First-principles data

BiSbSTe2 (No. 160), N-for-S substitution (N_S), sublattice concentration 1/7
functional: PBE+D3(BJ)
substitutional energy: 3.03 eV

Pt3S2Se4 (P-3m1), Ga substituting for Pt (next to 6 Se), 1 in 12
functional: PBE+D3(BJ)
substitutional energy: -0.26 eV

orthorhombic Sb2Se3 (No. 62), As-for-Se substitution (As_Se) (3-fold site), sublattice concentration 1/24
functional: PBE+D3(BJ)
substitutional energy: 1.24 eV

scheelite-type YCrO4, Ca-for-Y substitution (Ca_Y), sublattice concentration 1/4
functional: DFT (PBE)
substitutional energy: 1.64 eV

HfSn3S2Se6 (No. 156), I-for-Se substitution (I_Se) (site 3 of 6), sublattice concentration 1/18
functional: vdW-DF-C09
remark: doubtful: it includes the strain energy of another functional's geometry
substitutional energy: -0.29 eV

SiO2 (No. 141), B-for-Si substitution (B_Si), sublattice concentration 1/10
functional: DFT (LDA)
remark: doubtful: it includes the strain energy of another functional's geometry
substitutional energy: 5.26 eV

HfNbAlC (No. 164), N-for-C substitution (N_C) (next to 6 Nb), sublattice concentration 1/8
functional: DFT (PBE)
substitutional energy: -0.74 eV

ordered Ge0.75Si0.25 (No. 160), Sb-for-Ge substitution (Sb_Ge) (next to 4 Ge), sublattice concentration 1/48
functional: DFT (LDA)
remark: doubtful: it includes the strain energy of another functional's geometry
substitutional energy: 0.76 eV

Ga5BP6 (No. 156), Si-for-P substitution (Si_P) (site 3 of 6), sublattice concentration 1/18
functional: DFT (LDA)
remark: doubtful: it includes the strain energy of another functional's geometry
substitutional energy: 1.60 eV

MoVS3Se (No. 156), Nb-for-vanadium substitution (Nb_V), sublattice concentration 1/4
functional: PBE+D3(BJ)
substitutional energy: -0.31 eV

PtCuAl3 (P3m1), Ni substituting for Cu, 1 in 6
functional: MACE-MPA-0 (machine-learned potential)
substitutional energy: -0.98 eV

Ge3N4 (No. 220), C-for-N substitution (C_N), sublattice concentration 1/16
functional: optB88-vdW
remark: doubtful: it includes the strain energy of another functional's geometry
substitutional energy: 2.27 eV

ZrSnSSe3 (No. 156), Sb-for-Sn substitution (Sb_Sn), sublattice concentration 1/4
functional: rev-vdW-DF2
substitutional energy: 0.60 eV

Ga6PAs5 (No. 156), Si-for-Ga substitution (Si_Ga) (site 4 of 6), sublattice concentration 1/18
functional: MS2
remark: doubtful: it includes the strain energy of another functional's geometry
substitutional energy: 1.50 eV

Ga2AlAs3 (No. 1), Mg-for-Al substitution (Mg_Al) (site 1 of 2), sublattice concentration 1/4
functional: DFT (PBEsol)
remark: doubtful
substitutional energy: 0.76 eV

TiMoS2Te2 (No. 187), P-for-Te substitution (P_Te), sublattice concentration 1/8
functional: PET-OMat-S (machine-learned potential)
remark: doubtful: it includes the strain energy of another functional's geometry
substitutional energy: 0.36 eV